{"compound": "Hf4 N1 O1", "space_group": "P2₁/c", "method": "r2SCAN", "nearest neighbours (Hf–N) [Å]": 2.21, "nearest neighbours (Hf–O) [Å]": 2.25}